Simulation summary

* SrPtAs (P63/mmc): DFT-PBEsol electronic density of states near the Fermi level (within about 0.4 eV) 0.539 states/eV per atom
* Nb4AlGaC2 (P-6m2), superlattice, 1/1 stacking: SCAN electronic density of states near the Fermi level (within about 0.4 eV) 0.380 states/eV per atom
* YAl2SiGe (P3m1), superlattice, 1/1 stacking: DFT-PBEsol electronic density of states near the Fermi level (within about 0.4 eV) 0.297 states/eV per atom
* HfTiCN (P3m1): DFT-PBEsol electronic density of states near the Fermi level (within about 0.4 eV) 0.373 states/eV per atom
* ZrWSn2Se4S4 (C2/m), superlattice, 1/1 stacking: WC electronic density of states near the Fermi level (within about 0.4 eV) 0.432 states/eV per atom
* MnCrN2F2 (Cmmm), 1 + 1 superlattice: DFT-PBEsol electronic density of states near the Fermi level (within about 0.4 eV) 0.359 states/eV per atom, DOS spin polarization near EF 90.20 %, highest spin magnetic moment among all atomic sites 2.660 Bohr magnetons
* Hf2Ti2CN (I-4m2), superlattice, 1/1 stacking: DFT-r2SCAN electronic density of states near the Fermi level (within about 0.4 eV) 0.480 states/eV per atom
* Zr3CN (R-3): MS2 electronic density of states near the Fermi level (within about 0.4 eV) 0.586 states/eV per atom